Calculated properties

1. cubic CrAsTe (space group P2$_1$3): DFT (r2SCAN) electrons per atom (filled shells, Cr 3d) 4.8, band centre from the valence band top (filled shells, Cr 3d) -1.78 eV, electrons per atom (filled shells, As 4s) 1.7, band centre from the valence band top (filled shells, As 4s) -10.29 eV, electrons per atom (filled shells, As 4p) 3.7, band centre from the valence band top (filled shells, As 4p) -2.39 eV
2. tetragonal barium scandium cobalt phosphide BaScCo$_4$P$_4$ (space group P4/mmm): DFT (r2SCAN) field gradient Vzz (Ba) -10.8 ×10²¹ V/m², field gradient's asymmetry (Ba) 0.00, quadrupole coupling size (Ba) 61.6 MHz, highest NQR line (Ba) 30.8 MHz, field gradient Vzz (Sc) -1.23 ×10²¹ V/m², field gradient's asymmetry (Sc) 0.00
3. monoclinic IrZn$_4$ intermetallic (space group C2/c): DFT (r2SCAN) mean Bader charge (Ir) -1.15 e, mean Bader charge (Zn) 0.29 e
4. hilgardite-3A (Ca$_2$B$_5$O$_9$Cl·H$_2$O) (space group P1): r2SCAN shifted to the HSE06 gap refractive index at long wavelengths 1.64, electronic permittivity 2.69, refractive index at 589 nm 1.65, birefringence at long wavelengths 0.033, birefringence at 589 nm 0.034, Abbe number 74; vs experiment: Ca2B5O9Cl(H2O) (parahilgardite, P1): refractive index = 1.636 (at 589 nm, single listed value)
5. C12H10N2O (space group Pc): r2SCAN+rVV10 hole mass (along b) 1.1 m_e, hole mass (at 9° from c) 3.6 m_e, hole mass (at 9° from the normal to the bc plane) 9.4 m_e
6. monoclinic C$_5$H$_7$NO (space group P2$_1$/c): hybrid DFT (HSE06) calculated least direct gap 4.37 eV, calculated band gap with spin-orbit coupling 4.37 eV
7. (C12H14N2)Cl2 (space group P-1): r2SCAN+rVV10 field gradient Vzz (N) 2.69 ×10²¹ V/m², field gradient's asymmetry (N) 0.13, quadrupole coupling size (N) 1.33 MHz, highest NQR line (N) 1.04 MHz, field gradient Vzz (Cl) 3.05 ×10²¹ V/m², field gradient's asymmetry (Cl) 0.12
8. monoclinic MnSbSe$_2$I (space group C2/m): r2SCAN+rVV10 shifted to the HSE06 gap refractive index at 589 nm (at 27° from c) 3.23, refractive index at 589 nm (at 8° from b) 3.88, refractive index at 589 nm (at 30° from a) 3.98
9. cubic Sc$_7$Sn intermetallic (space group Fm$\bar{3}$m): DFT (r2SCAN) electrons per atom (filled shells, Sc 3d) 1.9, band centre from the Fermi level (filled shells, Sc 3d) -0.87 eV, electrons per atom (filled shells, Sn 5s) 1.4, band centre from the Fermi level (filled shells, Sn 5s) -7.70 eV, electrons per atom (filled shells, Sn 5p) 3.4, band centre from the Fermi level (filled shells, Sn 5p) -2.51 eV
10. RhAsP (space group P21): DFT (r2SCAN) mean Bader basin volume (Rh) 15.4 Å³, mean Bader basin volume (As) 17.4 Å³, mean Bader basin volume (P) 16.0 Å³
11. La2AgF8 (space group C2/m): hybrid DFT (HSE06) calculated band gap 3.06 eV
12. Mg5RuZn6 (space group Cmmm): DFT (r2SCAN) field gradient Vzz (Ru) 2.22 ×10²¹ V/m², field gradient's asymmetry (Ru) 0.30, quadrupole coupling size (Ru) 24.7 MHz, highest NQR line (Ru) 7.28 MHz
13. monoclinic francium copper chloride FrCuCl$_3$ (space group C2/c): r2SCAN+rVV10 electrons per atom (filled shells, Cu 3d) 9.4, band centre from the valence band top (filled shells, Cu 3d) -2.21 eV, electrons per atom (filled shells, Cl 3p) 5.6, band centre from the valence band top (filled shells, Cl 3p) -2.25 eV
14. orthorhombic LaVFe$_{11}$ intermetallic (space group Imm2): DFT (r2SCAN) site moments (La) -0.36 μB, site moments (V) -1.97 μB
15. tetragonal Hf$_3$Au$_5$ intermetallic (space group P4/mmm): DFT (r2SCAN) electrons per atom (filled shells, Hf 5d) 3.1, band centre from the Fermi level (filled shells, Hf 5d) -3.17 eV, electrons per atom (filled shells, Au 5d) 9.5, band centre from the Fermi level (filled shells, Au 5d) -5.62 eV
16. rhombohedral potassium yttrium scandium oxide K$_4$Y$_3$ScO$_8$ (space group R$\bar{3}$m): DFT (r2SCAN) nearest neighbours (Sc–O) 2.20 Å, nearest neighbours (Y–O) 2.28 Å, nearest neighbours (K–O) 2.75 Å
17. KH2Te (space group Cmcm): DFT (r2SCAN) calculated band gap with spin-orbit coupling 0.00 eV
18. orthorhombic strontium bismuth copper sulfide SrBi$_3$CuS$_6$ (space group Pmc2$_1$): DFT (r2SCAN) formation energy -0.78 eV per atom
19. orthorhombic Zr$_5$Rh$_6$In intermetallic (space group Immm): DFT (r2SCAN) formation energy -0.81 eV per atom
20. monoclinic Sr$_4$PtIn intermetallic (space group C2/c): DFT (r2SCAN) mean Bader basin volume (Sr) 26.3 Å³, mean Bader basin volume (Pt) 42.3 Å³, mean Bader basin volume (In) 75.9 Å³
21. monoclinic La$_5$AsS$_5$ (space group C2/m): r2SCAN+rVV10 absorption of a small sphere in water (400 to 700 nm) 6.8 μm²/μm³, absorption of a small sphere in water (700 to 1350 nm) 21 μm²/μm³
22. hexagonal BaRh$_2$In intermetallic (space group P6$_3$/mmc): DFT (r2SCAN) field gradient Vzz (Ba) -13.6 ×10²¹ V/m², field gradient's asymmetry (Ba) 0.00, quadrupole coupling size (Ba) 77.7 MHz, highest NQR line (Ba) 38.8 MHz, field gradient Vzz (Rh) 0.58 ×10²¹ V/m², field gradient's asymmetry (Rh) 0.00
23. orthorhombic magnesium platinum telluride MgPtTe$_2$ (space group Immm): r2SCAN+rVV10 electrons per atom (filled shells, Pt 5d) 9.1, band centre from the Fermi level (filled shells, Pt 5d) -3.53 eV, electrons per atom (filled shells, Te 5s) 1.9, band centre from the Fermi level (filled shells, Te 5s) -11.37 eV, electrons per atom (filled shells, Te 5p) 4.5, band centre from the Fermi level (filled shells, Te 5p) -2.95 eV
24. tetragonal Rh$_5$CuZn$_4$ intermetallic (space group P4/mmm): DFT (r2SCAN) absorption of a small sphere in water (400 to 700 nm) 19 μm²/μm³, absorption of a small sphere in water (700 to 1350 nm) 5.7 μm²/μm³
25. Sr2Pd15Au2 (space group R-3m): DFT (r2SCAN) interband ε2 (3 eV) 11, interband ε2 (5 eV) 4.9
26. orthorhombic francium lithium chloride FrLi$_3$Cl$_4$ (space group Cmcm): DFT (r2SCAN) volume 23.3 Å³ per atom
27. orthorhombic potassium ytterbium fluoride KYb$_2$F$_7$ (space group Cmmm): r2SCAN shifted to the HSE06 gap onset of direct absorption at 1 per μm 6.59 eV, calculated onset above band gap 0.08 eV, onset of direct absorption at 10 per μm 6.63 eV, direct absorption at 589 nm 0.00 per μm, efficiency of an ideal solar cell 0.5 μm thick by direct absorption 0.0 %
28. tetragonal barium terbium manganese oxide BaTbMn$_2$O$_5$ (space group P4/nmm): r2SCAN+U bulk over shear modulus 1.79, longitudinal sound speed 5.79 km/s, transverse sound speed 3.28 km/s, mean sound speed 3.65 km/s, Debye temperature 460 K, minimum lattice thermal conductivity 1.2 W/(m K)
29. tetragonal TiMnAl$_2$ intermetallic (space group P4/mmm): DFT (r2SCAN) (remark: metallic, and in good metals electrons carry most of the heat) electronic thermal conductivity by Wiedemann Franz at 300 K (PBEsol) 37 W/(m K), bulk over shear modulus 1.40, longitudinal sound speed 6.69 km/s, transverse sound speed 4.04 km/s, mean sound speed 4.47 km/s, Debye temperature 540 K, minimum lattice thermal conductivity 1.4 W/(m K)
30. tetragonal Sr$_2$CuTe$_2$F$_2$ (space group P$\bar{4}$m2): DFT (r2SCAN) width of hyperbolic range 0.98 eV, mean interband ε2 from 800 to 2500 nm 3.2
31. orthorhombic magnesium chromium fluoride MgCrF$_5$ (space group Immm): r2SCAN+U calculated least direct gap 3.81 eV
32. orthorhombic potassium mercury sulfide K$_2$HgS$_2$ (space group Pbcm): r2SCAN+rVV10 formation energy -1.01 eV per atom